When the ZrPtGe(001) surface (#62) (15.3 Å slab) is calculated with mBEEF, the WF is 4.1 eV.